[r²SCAN] monoclinic Ni2ZnSn3Pb (space group Cm, monoclinic): mean Sn–neighbor distance (4 nearest neighbors) = 2.700 Å, mean Pb–neighbor distance (4 nearest neighbors) = 2.774 Å